Computed values

Crystal; Space group; System; Theory; Magnetic moment per atom [Bohr magnetons per atom]
Cr2Co3Sn2; R3m; +2% biaxial strain in the (0001) plane; v2-sregTM; 0.73